DFT results

[one-shot HSE06 on r2SCAN+rVV10 orbitals and geometries] a free-standing (112) film of 8 cation layers cut from tetragonal (P42/nmc) ZrO2, indexed on a 3.6 × 3.6 × 5.2 Å cell, with 1 × (O replaced by 2 F) on each face per 37 Å² cell (remark: not checked against measurements; it may have no barrier to the lower form; only metastable; the k-mesh can miss a band edge): electron affinity measured from the bulk EC to the mean of the two surface vacuum levels = 3.73 eV
[HSE06 on r2SCAN+rVV10 geometries] M-phase (P21/c) Hf0.5Zr0.5O2 (001) film with 4 layers of metal ions and vacuum on both sides, Hf and Zr in alternate planes, bare (remark: not checked against measurements; the k-mesh can miss a band edge): depth of the bulk conduction band minimum below the higher of the two surface vacuum levels = 3.04 eV, χ (bulk CBM, lower-E_vac side) = 3.00 eV
[r2SCAN+rVV10] unsupported (110) nanosheet comprising 4 cationic layers of t-HfO2 (P42/nmc), indexed on a 3.6 × 3.6 × 5.2 Å cell, with 2 H2O taken up on each face per 26 Å² cell (remark: not checked against measurements; sensitive to the arrangement of H; the k-mesh can miss a band edge): electron affinity measured from the bulk EC to the mean of the two surface vacuum levels = 0.66 eV
[one-shot HSE06 on r2SCAN+rVV10 orbitals and geometries] a free-standing (001) film of 5 cation layers cut from α-PbO2-type (Pbcn) TiO2, indexed on a 4.5 × 5.5 × 4.9 Å cell, bare (remark: not checked against measurements; one-shot gaps come out too wide in this compound; the k-mesh can miss a band edge): E_vac − E_CBM averaged over both faces = 3.45 eV, computed E_gap (counting any surface states) = 4.5 eV
[one-shot HSE06 on r2SCAN+rVV10 orbitals and geometries] free-standing (01-11) film of 3 cation layers cut from hexagonal (P-3m1) La2O3, indexed on a 3.9 × 3.9 × 6.1 Å cell, bare (remark: not checked against measurements; the k-mesh can miss a band edge): electron affinity measured from the bulk EC to the mean of the two surface vacuum levels = 0.23 eV